Q: What does Boltzmann equation in r2SCAN give for ordered Ge0.5Si0.5O2 (I-4)?
A: The share of the lattice thermal conductivity that is tunnelling between modes at 300 K by the Boltzmann equation in r2SCAN is 1.83 %, the ratio of the lattice thermal conductivity in r2SCAN at 300 K in the best direction to that in the worst is 1.47, the lattice thermal conductivity in r2SCAN at 300 K in the worst direction is 8.99 W/(m K), the mean width of the phonons, as a share of their frequency, in r2SCAN at 300 K is 1.7 % and the mean lattice thermal conductivity at 300 K by the Boltzmann equation in r2SCAN is 11.78 W/(m K).

Task: estimate the Boltzmann equation in r2SCAN result for double perovskite RuGdSr2O6.
Answer: share of the lattice thermal conductivity that is tunnelling between modes at 300 K by the Boltzmann equation in r2SCAN 13.00 % and mean width of the phonons, as a share of their frequency, at 300 K by the Boltzmann equation in r2SCAN 3.00 %

Q: What does Boltzmann equation in r2SCAN give for double perovskite Ba2MgWO6 (Fm-3m)?
A: The share of the lattice thermal conductivity that is tunnelling between modes at 300 K by the Boltzmann equation in r2SCAN is 4.11 %, the ratio of the best direction's lattice thermal conductivity to the worst's at 300 K by the Boltzmann equation in r2SCAN is 1.00, the lattice thermal conductivity in its worst direction at 300 K by the Boltzmann equation in r2SCAN is 7.60 W/(m K), the mean width of the phonons, as a share of their frequency, at 300 K by the Boltzmann equation in r2SCAN is 1.56 % and the mean lattice thermal conductivity in r2SCAN at 300 K is 7.6 W/(m K).

Task: estimate the Boltzmann equation in r2SCAN result for Y2O4 (C2/m).
Answer: share of the lattice thermal conductivity that is tunnelling between modes at 300 K by the Boltzmann equation in r2SCAN 1.00 %, ratio of the best direction's lattice thermal conductivity to the worst's at 300 K by the Boltzmann equation in r2SCAN 1.21, lattice thermal conductivity in its worst direction at 300 K by the Boltzmann equation in r2SCAN 15.49 W/(m K), mean width of the phonons, as a share of their frequency, at 300 K by the Boltzmann equation in r2SCAN 1.20 %, mean lattice thermal conductivity at 300 K by the Boltzmann equation in r2SCAN 17.51 W/(m K) and mean lattice thermal conductivity in r2SCAN at 300 K in grains of 20 nm 6.58 W/(m K)